monoclinic RhCo4Pt3(010) slab (space group No. 12), 6.6 Å thick layer by DFT (PBEsol) => work function φ 4.84 eV
orthorhombic Y2ScN3 (space group No. 71) by HSE06 hybrid DFT => a 3.357 angstrom, b-axis lattice constant 4.778 angstrom, unit-cell parameter c 10.09 angstrom, density 5.433 g cm⁻³, average nearest-neighbor distance ⟨dNN⟩ 2.340 angstrom, shortest interatomic distance 2.313 angstrom
orthorhombic Ta2Si(100) slab (space group No. 62), 10.1 Å thick layer by HSE12s => density of states within about 0.2 eV of the Fermi energy 0.444 states/eV per atom
α-PbCl2-type MnF2(001) slab, 10.3 Å thick layer by HSEsol (remark: not the ground state; doubtful: it includes the strain energy of another functional's geometry) => surface energy σ 0.27 J m⁻²
rhombohedral CaLa3Pt8 (space group No. 160), V(Pt) (q = 0) (site 2 of 4), 48-site supercell by r2SCAN meta-GGA => density of states within about 0.4 eV of the Fermi energy 0.506 states/eV per atom
hexagonal Zr4InSiC2 (space group No. 187) by r2SCAN+SOC => density of states within about 0.4 eV of the Fermi energy 0.343 states/eV per atom
orthorhombic Ti5Ir6Zn (space group No. 71) by optPBE-vdW (remark: doubtful: it includes the strain energy of another functional's geometry) => ΔHf -0.81 eV/atom
triclinic FeRh2Se4 (space group No. 2), Al(Fe), substituted fraction x = 1/4 by r2SCAN meta-GGA => a 3.729 angstrom, b-axis lattice constant 6.504 angstrom, unit-cell parameter c 6.626 angstrom, average of the 8 shortest interatomic distances from the doping site 2.628 angstrom, lattice volume change on a per-atom basis -0.231 %
Mg2HfZn3, film, in (101) orientation,, ≈12-Å-thick layer, film plane {310} in the underlying cubic frame, outermost Mg exchanged for Ca by HSE12+SOC => work function φ 3.29 eV
monoclinic PbSbO2I (space group No. 11) by MACE-MPA-0 (machine-learned potential) => K0 30 GPa
TaPd6Te (space group P4/mmm), neutral Pd-on-Te antisite, 32-atom cell, from the pure elements by MS0 (remark: doubtful: it includes the strain energy of another functional's geometry) => ΔEf 0.56 eV
monoclinic LaVOSe2(010) slab (space group No. 12), 7.8 Å thick layer by r2SCAN meta-GGA (remark: doubtful) => maximum local spin moment 2.185 Bohr magnetons